DFT results

aqueous cleavage of the Ge-H bond of GeH(GeH3)2-H (a cluster model of germanium) by water (helped by NH3), 1 M etchant, +3 explicit H2O, direct reaction, no adduct formed by PBE0-D3(BJ)/SMD//B3LYP-D4 (remark: this method missed its lab check; ωB97M-V's barriers for Ge and SiGe are far above those from measured etch rates) -> effective activation Gibbs energy at 25 °C (maximum rise above the lowest preceding minimum, reactants included) 137.4 kJ/mol, per-bond log10 TST rate (rate in s⁻¹) for 1 M etchant at T = 25 °C -11.3
aqueous Si-N bond scission in Si(NH<sub>2</sub>)<sub>2</sub>(OH)-NH<sub>2</sub> (a cluster representing silicon nitride) by HF in the presence of H<sub>3</sub>O⁺, 3 more waters included explicitly, 1 mol dm⁻³ etchant with its components already associated, proceeds associatively by DLPNO-CCSD(T)/CBS//B3LYP-D4 plus ωB97M-V/SMD solvation (remark: this method missed its lab check; another path, with a much lower barrier, may be taken instead; ωB97M-V's Si-N barriers are far below those from measured etch rates) -> effective activation Gibbs energy at 25 °C (maximum rise above the lowest preceding minimum, reactants included) 50.4 kJ/mol, base-10 logarithm of the per-bond Eyring rate in s⁻¹ at 25 °C and a pre-associated etchant concentration of 1 mol L⁻¹ 4.0
aqueous cleavage of the Si-N bond of SiH2(NH2)-NHSiH3 (a cluster model of hydrogen-rich nitride or polysilazane) by F⁻, 3 extra explicit H2O, [etchant] = 1 M, associative pathway by LC-ωPBE-D3(BJ)/SMD//B3LYP-D4 (remark: this method missed its lab check; ωB97M-V's Si-N barriers are far below those from measured etch rates) -> effective activation Gibbs energy at 25 °C (maximum rise above the lowest preceding minimum, reactants included) 76.6 kJ/mol, per-bond log10 TST rate (rate in s⁻¹) for 1 M etchant at T = 25 °C -0.6
aqueous oxidation of the Si-Si bond of Si(OSiH3)3-SiH3 (a cluster model of silicon under its native oxide) by HO2⁻, explicit solvation by 3 extra waters, 1 molar etchant, oxidation in more than one elementary step by r2SCAN-D4/SMD//B3LYP-D4 (remark: this method missed its lab check; rough, as its top isn't a saddle) -> effective activation Gibbs energy at 25 °C (maximum rise above the lowest preceding minimum, reactants included) 33.9 kJ/mol, per-bond log10 TST rate (rate in s⁻¹) for 1 M etchant at T = 25 °C 6.8
the aqueous cleavage of the Si-O bond of Si(OSiH3)2(OH)-OSiH3 (a cluster model of SiO2) by water (helped by acetic acid), 3 further explicit waters, etchant at 1 mol/L, an alternative to the lowest path found, associative path by ωB97M-V/C-PCM//B3LYP-D4 (remark: this method missed its lab check) -> effective activation Gibbs energy at 25 °C (maximum rise above the lowest preceding minimum, reactants included) 93.6 kJ/mol
aqueous cleavage of the Ge-H bond of GeH(GeH3)2-H (a cluster model of germanium) by water (helped by HF), 1 M etchant, +3 explicit H2O, direct reaction, no adduct formed by r2SCAN-D4/SMD//B3LYP-D4 (remark: this method missed its lab check; ωB97M-V's barriers for Ge and SiGe are far above those from measured etch rates) -> effective activation Gibbs energy at 25 °C (maximum rise above the lowest preceding minimum, reactants included) 142.3 kJ/mol, per-bond log10 TST rate (rate in s⁻¹) for 1 M etchant at T = 25 °C -12.1
wet-etch step in which aqueous OH⁻ breaks the Ga-P bond of the GaP cluster model Ga(OH)<sub>2</sub>(H<sub>2</sub>O)-PH<sub>2</sub>, 3 further explicit waters, etchant at 1 mol/L, an alternative to the lowest path found, hydrolysis by LC-ωPBE-D3(BJ)/SMD//B3LYP-D4 (remark: this method missed its lab check; the metal has fewer neighbors than in many solids, so may react far more easily than its film; the metal may hold too few waters; ωB97M-V's barriers on metals are below measured ones) -> effective activation Gibbs energy at 25 °C (maximum rise above the lowest preceding minimum, reactants included) 94.3 kJ/mol
cleavage of the Si-N bond in Si(OH)<sub>3</sub>-NH<sub>2</sub> (Si3N4 cluster model) by aqueous F⁻ in the presence of NH<sub>4</sub>⁺, 3 additional explicit water molecules, 1 M preassociated etchant, alternative associative pathway, not the lowest path found by ωB97M-V/SMD//B3LYP-D4 (remark: this method missed its lab check; ωB97M-V's Si-N barriers are far below those from measured etch rates) -> effective activation Gibbs energy at 25 °C (maximum rise above the lowest preceding minimum, reactants included) 41.6 kJ/mol
the aqueous cleavage of the Ge-F bond of [GeF5-F]²⁻ by acid hydrolysis with H3O⁺, 3 further explicit waters, etchant at 1 mol/L, dissociative path by r2SCAN-D4/SMD//B3LYP-D4 (remark: this method missed its lab check) -> effective activation Gibbs energy at 25 °C (maximum rise above the lowest preceding minimum, reactants included) 68.1 kJ/mol, per-bond log10 TST rate (rate in s⁻¹) for 1 M etchant at T = 25 °C 0.9
rupture of the Ti–N bond of Ti(OH)<sub>3</sub>-NH<sub>2</sub> (a molecular model of the oxidised surface of titanium nitride) by the HF<sub>2</sub>⁻ anion in water, 3 additional explicit water molecules, 1 M etchant, pathway in which the metal first binds the incoming group by ωB97M-V/SMD//B3LYP-D4 (remark: this method missed its lab check; the metal has fewer neighbors than in many solids, so may react far more easily than its film; the metal may hold too few waters; ωB97M-V's barriers on metals are below measured ones) -> effective activation Gibbs energy at 25 °C (maximum rise above the lowest preceding minimum, reactants included) 26.0 kJ/mol, per-bond log10 TST rate (rate in s⁻¹) for 1 M etchant at T = 25 °C 8.2
NH<sub>3</sub>-assisted hydrolysis of the Si–C bond in Si(OH)<sub>3</sub>-CH<sub>3</sub> (a low-k organosilicate cluster model) in aqueous solution, 3 extra explicit H2O, [etchant] = 1 M, associative pathway by PBE0-D3(BJ)/SMD//B3LYP-D4 (remark: this method missed its lab check) -> effective activation Gibbs energy at 25 °C (maximum rise above the lowest preceding minimum, reactants included) 158.2 kJ/mol, per-bond log10 TST rate (rate in s⁻¹) for 1 M etchant at T = 25 °C -14.9
cleavage of the Si–O bond by H<sub>3</sub>PO<sub>4</sub> in water for the Si(OH)<sub>2</sub>F-OSiH<sub>3</sub> cluster model of SiO<sub>2</sub>, 3 extra explicit H2O, [etchant] = 1 M, associative pathway by ωB97M-V/SMD//B3LYP-D4 (remark: this method missed its lab check) -> effective activation Gibbs energy at 25 °C (maximum rise above the lowest preceding minimum, reactants included) 70.2 kJ/mol, per-bond log10 TST rate (rate in s⁻¹) for 1 M etchant at T = 25 °C 0.5, common logarithm of the per-bond second-order rate constant k<sub>2</sub> in L mol⁻¹ s⁻¹ (Eyring theory, 25 °C, infinite dilution) 0.5
cleavage of the Si–Ge bond by HCl in water for the SiH<sub>2</sub>(GeH<sub>3</sub>)-GeH<sub>3</sub> cluster model of SiGe, adduct-free direct pathway, 1 M etchant as a preformed complex, 3 added explicit waters by LC-ωPBE-D3(BJ)/SMD//B3LYP-D4 (remark: this method missed its lab check; rough, as its top isn't a saddle; ωB97M-V's barriers for Ge and SiGe are far above those from measured etch rates) -> effective activation Gibbs energy at 25 °C (maximum rise above the lowest preceding minimum, reactants included) 123.1 kJ/mol, base-10 logarithm of the per-bond Eyring rate in s⁻¹ at 25 °C and a pre-associated etchant concentration of 1 mol L⁻¹ -8.8
oxidative attack of Br<sub>2</sub> on the Ge–Te bond of the GeH<sub>2</sub>(OH)–TeGeH<sub>3</sub> cluster model of GeTe in water, explicit solvation by 3 extra waters, 1 molar etchant, oxidation in more than one elementary step by LC-ωPBE-D3(BJ)/SMD//B3LYP-D4 (remark: this method missed its lab check; rough, as its top isn't a saddle) -> effective activation Gibbs energy at 25 °C (maximum rise above the lowest preceding minimum, reactants included) 43.8 kJ/mol, per-bond log10 TST rate (rate in s⁻¹) for 1 M etchant at T = 25 °C 5.1
aqueous reaction Si(NHSiH<sub>3</sub>)<sub>2</sub>F-NHSiH<sub>3</sub> + F⁻ (Si–N cleavage, SiN_x cluster model), extra explicit waters: 3, etchant: 1 M, mechanism: associative, path: alternative to the lowest found by r2SCAN-D4/SMD//B3LYP-D4 (remark: this method missed its lab check; ωB97M-V's Si-N barriers are far below those from measured etch rates) -> effective activation Gibbs energy at 25 °C (maximum rise above the lowest preceding minimum, reactants included) 70.5 kJ/mol
the aqueous cleavage of the Si-H bond of Si(SiH3)3-H (a cluster model of silicon) by HCl, 3 further explicit waters, etchant at 1 mol/L, its parts already together, direct path with no adduct by ωB97M-V/C-PCM//B3LYP-D4 (remark: this method missed its lab check) -> effective activation Gibbs energy at 25 °C (maximum rise above the lowest preceding minimum, reactants included) 106.7 kJ/mol, base-10 logarithm of the per-bond Eyring rate in s⁻¹ at 25 °C and a pre-associated etchant concentration of 1 mol L⁻¹ -5.9
the aqueous cleavage of the In-O bond of InF2(H2O)-OIn(OH)2(H2O) (a cluster model of In2O3) by water, 3 further explicit waters, in pure water, hydrolysis by ωB97M-V/SMD//B3LYP-D4 (remark: this method missed its lab check; the metal has fewer neighbors than in many solids, so may react far more easily than its film; the metal may hold too few waters; ωB97M-V's barriers on metals are below measured ones; forms with a further bridge, which can be much lower, were left out) -> effective activation Gibbs energy at 25 °C (maximum rise above the lowest preceding minimum, reactants included) 52.5 kJ/mol, log10 of the Eyring rate constant per bond (s⁻¹) in pure water at 25 °C 3.6
cleavage of the Ti–O bond by HCl in water for the TiF<sub>3</sub>-OTi(OH)<sub>3</sub> cluster model of TiO<sub>2</sub>, with 3 extra waters treated explicitly, 1 mol L⁻¹ preassembled etchant, metal first coordinates the incoming group by LC-ωPBE-D3(BJ)/SMD//B3LYP-D4 (remark: this method missed its lab check; the metal has fewer neighbors than in many solids, so may react far more easily than its film; the metal may hold too few waters; ωB97M-V's barriers on metals are below measured ones; forms with a further bridge, which can be much lower, were left out) -> effective activation Gibbs energy at 25 °C (maximum rise above the lowest preceding minimum, reactants included) 56.7 kJ/mol, base-10 logarithm of the per-bond Eyring rate in s⁻¹ at 25 °C and a pre-associated etchant concentration of 1 mol L⁻¹ 2.9
the aqueous oxidation of the Si-H bond of SiH2(SiH3)-H (a cluster model of silicon) by peracetic acid, 3 further explicit waters, etchant at 1 mol/L, multistep oxidation by DLPNO-CCSD(T)/CBS//B3LYP-D4 plus ωB97M-V/SMD solvation (remark: this method missed its lab check) -> effective activation Gibbs energy at 25 °C (maximum rise above the lowest preceding minimum, reactants included) 145.8 kJ/mol, per-bond log10 TST rate (rate in s⁻¹) for 1 M etchant at T = 25 °C -12.8
cleavage of the Ge-H bond in GeH(GeH<sub>3</sub>)F-H (Ge cluster model) by aqueous OH⁻, 3 extra explicit H2O, [etchant] = 1 M, associative pathway by ωB97M-V/C-PCM//B3LYP-D4 (remark: this method missed its lab check; rough, as its top isn't a saddle; ωB97M-V's barriers for Ge and SiGe are far above those from measured etch rates) -> effective activation Gibbs energy at 25 °C (maximum rise above the lowest preceding minimum, reactants included) 99.4 kJ/mol, per-bond log10 TST rate (rate in s⁻¹) for 1 M etchant at T = 25 °C -4.6
the aqueous cleavage of the Sn-O bond of Sn(OH)2F-OSn(OH)3 (a cluster model of SnO2) by acid hydrolysis with H3O⁺, 3 further explicit waters, etchant at 1 mol/L, hydrolysis by PBE0-D3(BJ)/SMD//B3LYP-D4 (remark: this method missed its lab check; the metal has fewer neighbors than in many solids, so may react far more easily than its film; the metal may hold too few waters; ωB97M-V's barriers on metals are below measured ones; forms with a further bridge, which can be much lower, were left out) -> effective activation Gibbs energy at 25 °C (maximum rise above the lowest preceding minimum, reactants included) 39.2 kJ/mol, per-bond log10 TST rate (rate in s⁻¹) for 1 M etchant at T = 25 °C 5.9
F⁻ attack on a SiF<sub>3</sub>-OSiF<sub>3</sub> cluster representing SiO<sub>2</sub> with Si–O bond rupture in aqueous medium, 3 extra explicit H2O, [etchant] = 1 M, associative pathway by LC-ωPBE-D3(BJ)/SMD//B3LYP-D4 (remark: this method missed its lab check) -> effective activation Gibbs energy at 25 °C (maximum rise above the lowest preceding minimum, reactants included) 40.4 kJ/mol, per-bond log10 TST rate (rate in s⁻¹) for 1 M etchant at T = 25 °C 5.7
the aqueous cleavage of the Si-O bond of Si(CH3)3-OSiH3 (a cluster model of a low-k organosilicate) by HF2⁻ with NH4⁺, 3 further explicit waters, etchant at 1 mol/L, its parts already together, direct path with no adduct by LC-ωPBE-D3(BJ)/SMD//B3LYP-D4 (remark: this method missed its lab check) -> effective activation Gibbs energy at 25 °C (maximum rise above the lowest preceding minimum, reactants included) 77.9 kJ/mol, base-10 logarithm of the per-bond Eyring rate in s⁻¹ at 25 °C and a pre-associated etchant concentration of 1 mol L⁻¹ -0.9
aqueous cleavage of the Si-O bond of Si(OSi(OH)3)2F-OSi(OH)3 (a cluster model of SiO2) by HF, 3 extra explicit H2O, [etchant] = 1 M, associative pathway by ωB97M-V/C-PCM//B3LYP-D4 (remark: this method missed its lab check) -> effective activation Gibbs energy at 25 °C (maximum rise above the lowest preceding minimum, reactants included) 63.2 kJ/mol, per-bond log10 TST rate (rate in s⁻¹) for 1 M etchant at T = 25 °C 1.7
Si–O bond cleavage in the low-k organosilicate cluster model Si(OSiH<sub>3</sub>)<sub>2</sub>(CH<sub>3</sub>)–OSiH<sub>3</sub> by F⁻ with NH<sub>4</sub>⁺ in aqueous solution, 3 more waters included explicitly, 1 mol dm⁻³ etchant with its components already associated, proceeds associatively by ωB97M-V/C-PCM//B3LYP-D4 (remark: this method missed its lab check) -> effective activation Gibbs energy at 25 °C (maximum rise above the lowest preceding minimum, reactants included) 81.8 kJ/mol, base-10 logarithm of the per-bond Eyring rate in s⁻¹ at 25 °C and a pre-associated etchant concentration of 1 mol L⁻¹ -1.5
aqueous Si-N bond scission in Si(NHSiH<sub>3</sub>)<sub>2</sub>(NH<sub>2</sub>)-NHSiH<sub>3</sub> (a cluster representing silicon nitride) by HF in the presence of H<sub>3</sub>O⁺, 3 more waters included explicitly, 1 mol dm⁻³ etchant with its components already associated, proceeds associatively by PBE0-D3(BJ)/SMD//B3LYP-D4 (remark: this method missed its lab check; probably overstates the barrier, as another protonated group would leave first; ωB97M-V's Si-N barriers are far below those from measured etch rates) -> effective activation Gibbs energy at 25 °C (maximum rise above the lowest preceding minimum, reactants included) 32.6 kJ/mol, base-10 logarithm of the per-bond Eyring rate in s⁻¹ at 25 °C and a pre-associated etchant concentration of 1 mol L⁻¹ 7.1
reaction of H<sub>3</sub>O⁺(aq) with the Ga<sub>2</sub>O<sub>3</sub> model cluster GaF<sub>2</sub>(H<sub>2</sub>O)-OGa(OH)<sub>2</sub>(H<sub>2</sub>O) that hydrolyzes the Ga–O bond, explicit solvation by 3 extra waters, 1 molar etchant, hydrolytic mechanism by ωB97M-V/SMD//B3LYP-D4 (remark: this method missed its lab check; the metal has fewer neighbors than in many solids, so may react far more easily than its film; the metal may hold too few waters; ωB97M-V's barriers on metals are below measured ones; forms with a further bridge, which can be much lower, were left out) -> effective activation Gibbs energy at 25 °C (maximum rise above the lowest preceding minimum, reactants included) 41.8 kJ/mol, per-bond log10 TST rate (rate in s⁻¹) for 1 M etchant at T = 25 °C 5.5
the aqueous cleavage of the Si-O bond of Si(OSi(OH)3)F2-OSi(OH)3 (a cluster model of SiO2) by HF, 3 further explicit waters, etchant at 1 mol/L, associative path by PBE0-D3(BJ)/SMD//B3LYP-D4 (remark: this method missed its lab check) -> effective activation Gibbs energy at 25 °C (maximum rise above the lowest preceding minimum, reactants included) 35.5 kJ/mol, per-bond log10 TST rate (rate in s⁻¹) for 1 M etchant at T = 25 °C 6.6
aqueous-phase Si–C scission by HF<sub>2</sub>⁻ in the Si(OH)<sub>3</sub>-C(SiH<sub>3</sub>)<sub>3</sub> cluster model of SiC or SiCO, extra explicit waters: 3, etchant: 1 M, mechanism: associative, path: alternative to the lowest found by r2SCAN-D4/SMD//B3LYP-D4 (remark: this method missed its lab check) -> effective activation Gibbs energy at 25 °C (maximum rise above the lowest preceding minimum, reactants included) 74.3 kJ/mol
aqueous cleavage of the Sn-O bond of Sn(OH)3-OSi(OH)3 (a cluster model of a silicate of Sn) by water, hydrolysis in pure water, 3 additional explicit water molecules by ωB97M-V/SMD//B3LYP-D4 (remark: this method missed its lab check; rough, as its top isn't a saddle; the metal has fewer neighbors than in many solids, so may react far more easily than its film; the metal may hold too few waters; ωB97M-V's barriers on metals are below measured ones; forms with a further bridge, which can be much lower, were left out) -> effective activation Gibbs energy at 25 °C (maximum rise above the lowest preceding minimum, reactants included) 45.8 kJ/mol, log10 of the Eyring rate constant per bond (s⁻¹) in pure water at 25 °C 4.8
splitting of the silicon–nitrogen bond of Si(OH)<sub>2</sub>-NH in the Si(OH)<sub>2</sub>NH(SiH<sub>2</sub>NH)<sub>2</sub> ring, a molecular model of silicon nitride, through H<sub>3</sub>O⁺-mediated acid hydrolysis in water, extra explicit waters: 3, etchant: 1 M, mechanism: associative, path: alternative to the lowest found by PBE0-D3(BJ)/SMD//B3LYP-D4 (remark: this method missed its lab check; ωB97M-V's Si-N barriers are far below those from measured etch rates) -> effective activation Gibbs energy at 25 °C (maximum rise above the lowest preceding minimum, reactants included) 40.0 kJ/mol
the aqueous cleavage of the Ga-O bond of [Ga(OH)3-OSi(OH)3]⁻ (a cluster model of a silicate of Ga) by H3PO4, 3 further explicit waters, etchant at 1 mol/L, a path on which the metal first binds the new group by r2SCAN-D4/SMD//B3LYP-D4 (remark: this method missed its lab check; the metal has fewer neighbors than in many solids, so may react far more easily than its film; the metal may hold too few waters; ωB97M-V's barriers on metals are below measured ones; forms with a further bridge, which can be much lower, were left out) -> effective activation Gibbs energy at 25 °C (maximum rise above the lowest preceding minimum, reactants included) 31.4 kJ/mol, per-bond log10 TST rate (rate in s⁻¹) for 1 M etchant at T = 25 °C 7.3